the gas-phase dissociative ionization e⁻ + Ir(SiH3)(CO)2 → Ir(CO)2 + SiH3⁺ + 2 e⁻
functional: ωB97M-V//ωB97X-D3(BJ)
remark: not checked against measurements; includes a large, rough spin-orbit shift
thermochemical threshold energy at 0 K: 10.67 eV

Al3Zr [Pm-3m], Zr_Al–V_Al defect complex
functional: PBEsol + transition-state theory with r2SCAN vibrations
remark: the same calculation in r2SCAN missed its lab check on diffusion in compounds
log10 of the defect's own diffusion coefficient in cm²/s at 300 °C: -11.8

a-SiN:H with 20 at.% H (Si44N62H26 model), reaction Si-N + H2O → Si-OH + H-N of one molecule with one Si-N bond, at one 1.74 Å bond picked for a low transition state, with the attacked Si bonded to 4 N, and the leaving N to 1 H and 2 Si at angles of 115° and 124° to the bond, with the molecule beside it, before it reacts
functional: r2SCAN+rVV10
remark: the glass is a bond-switching model
distance from the attacked Si to the leaving N: 1.80 Å
distance from the attacked Si to the molecule's O: 1.88 Å
distance from the molecule's O to the transferred H: 0.98 Å
distance from the leaving N to the transferred H: 2.07 Å

amorphous InGaZnO4 (cooled at 3 K/ps), Zn atom (neighbours O at 1.88, 1.91, 2.08 and 2.39 Å; nearest metal Zn at 3.08 Å; 2.67 Å from the defect) at interstitial H (charge +1; as a hydroxyl; nearest metals Zn at 2.6 Å, Ga at 2.6 Å, Zn at 2.7 Å, In at 2.8 Å and In at 3.2 Å)
functional: DFT (r2SCAN)
remark: not checked against measurements; a learned potential made the glass; includes a lasting rearrangement of the glass; without the cell's charged background, about 0.2 eV higher per unit of positive charge; with the core hole its sign may differ
initial-state Zn 1s binding-energy shift (relative to its element's mean in the defect-free film): 0.74 eV
initial-state Zn 1s binding-energy shift (relative to the same atom without the defect): 0.46 eV

cuprite Cu2O, substitutional C on the O site
functional: hybrid DFT (HSE06)
distance from the C atom to its nearest neighbour, Cu (charge -2): 1.83 Å
displacement of the C atom from the lattice site (charge -2): 0.02 Å

gas-phase dissociation InMeBr⁺ → InMe⁺ + Br
functional: ωB97M-V//ωB97X-D3(BJ)
remark: not checked against measurements
dissociation energy at 0 K: 2.79 eV

a polycrystalline bcc W interconnect line with a 1 nm nonconducting liner, trench twice as deep as wide, 295 K, diffuse walls, grains as long as the conductor is wide
functional: PBEsol + a Boltzmann-Landauer line model
remark: not checked against measurements; some of the line model's inputs missed their lab checks
resistance per length (8 nm wide trench): 4150 Ω/μm
resistance per length (10 nm wide trench): 1930 Ω/μm
resistance per length (15 nm wide trench): 533 Ω/μm
resistance per length (20 nm wide trench): 226 Ω/μm
resistance per length (50 nm wide trench): 19.1 Ω/μm
resistance per length (12 nm wide trench): 1070 Ω/μm

isolated system of one neutral lithium atom and one neutral strontium atom, zero of energy at infinitely separated atoms, lowest electronic state obtained
functional: scalar-relativistic LDA
remark: not checked against measurements
interaction energy (0.1 Å apart): 7936.5 eV
interaction energy (0.125 Å apart): 5500.5 eV
interaction energy (0.15 Å apart): 3981.9 eV
interaction energy (0.2 Å apart): 2296.3 eV
interaction energy (0.25 Å apart): 1468.3 eV
interaction energy (0.3 Å apart): 1013.3 eV

N on Se's site beside a vacancy of Se in the same plane in free-standing monolayer 2H-MoSe2
functional: r2SCAN+rVV10
remark: not checked against measurements
binding energy (positive if they attract) (between neutral defects): 0.10 eV

amorphous HfO2 with 6.7 OH/nm², reaction O-[C4H12NSi]* + Hf(MeCp)2Me2 → O-Hf(MeCp)2Me* + [C4H12NSi]Me (Hf(MeCp)2Me2 = dimethylbis(methylcyclopentadienyl)hafnium) at a full inhibitor layer of bis(dimethylamino)dimethylsilane (bound by SiMe2(NMe2)2 + H* → SiC4H12N* + C2H7N; 1.7 per nm²), 10 Pa gas pressure, 1.19 nm² cell
functional: transition-state theory on rev-vdW-DF2//r2SCAN+rVV10
remark: not checked against measurements; crowded by its periodic images; from a constrained structure, not a true saddle; one patch of a glass that a learned potential made; other bonds change too; with estimated vibrations
log10 of the rate constant of the reaction from the adsorbed state in s⁻¹ (250 °C): -24.2

gas-phase reaction GeCl2(OiPr)2 → GeCl2(OiPr) + OiPr
functional: a collision-limit estimate on CCSD(T)//PBE0-D3(BJ)
remark: not checked against measurements
log10 of an upper bound on the high-pressure rate constant in s⁻¹ (200 °C): -22.1
log10 of an upper bound on the high-pressure rate constant in s⁻¹ (300 °C): -14.6
log10 of an upper bound on the high-pressure rate constant in s⁻¹ (400 °C): -9.3

aqueous equilibrium [SiO(OH)3]⁻ + C6H5NO2 ⇌ [Si(C6H4NO2)(OH)4]⁻, ligand, in any protonation state: picolinate
functional: ωB97M-V/SMD//B3LYP-D4 with 12 explicit outer waters plus a DLPNO-CCSD(T) correction found without them
remark: not checked against measurements, and ωB97M-V/SMD's mean absolute error on binding constants is 1.8 log units
log10 of the equilibrium constant at 25 °C: -1.5

reaction Ru(PhEt)(chd)* → Ru(cyclo[C(CHCH3)CHCHCHCHCH])(chd)* + H* on Ru(0001) precovered with 0.6 PhEt per nm², 1.59 nm² cell, PhEt: ethylbenzene, chd: 1,3-cyclohexadiene
functional: harmonic transition-state theory on r2SCAN+rVV10//rev-vdW-DF2
remark: the same calculation in rev-vdW-DF2 missed its lab check on clean surfaces' barriers; any barrier to entering the layer is left out; may be too fast, as any rise to the separated fragments isn't counted
log10 of the reaction probability per collision from the gas (300 °C, if the layer doesn't block it): 0.0

AlN(10-10), with one NH2 on each top Al and one H on each top N, reaction N-AlMe(OiPr)* + H → N-Al(OiPr)* + CH4 (ligand's removal by a hydrogen atom; following N-H* + AlMe2(OiPr) → N-AlMe(OiPr)* + CH4; the grafted Al is bonded to one N and one NH2 of the surface), 0.93 nm² cell
functional: r2SCAN+rVV10
zero-point correction to the activation barrier (from the adsorbed state): 0.02 eV
zero-point correction to the transition-state energy (relative to the separated reactants): 0.10 eV
zero-point correction to the adsorption energy before reaction: 0.08 eV
zero-point correction to the reaction energy (from the separated reactants to the separated products): 0.23 eV

TiBr4(ads) on clean Rh(111), adsorbed without dissociation, 1.01/nm²
functional: r2SCAN+rVV10
remark: partly dissociated, with a bond stretched by over 18%
deformation energy of the surface: 0.27 eV
deformation energy of the adsorbate: 3.91 eV
interaction energy of the deformed adsorbate and surface: -8.05 eV
nonlocal dispersion term of the adsorption energy: -1.02 eV
zero-point energy change on adsorption: 0.00 eV
highest harmonic wavenumber of the adsorbate: 301 cm-1

bare β-Si3N4(0001), Cl atom (bonded to H, and to Si of the surface) of intact adsorbed HCl, coverage 0.67 per nm²
functional: r2SCAN ΔSCF on r2SCAN+rVV10 geometries
remark: its lab check passed, but had no case like this; the surface is metastable, as it has a lower form; at best metastable, as a reacted form is lower
core-level Cl 2p3/2 binding energy (from the vacuum level of the adsorbate-free surface, calibrated to one measured line): 207.74 eV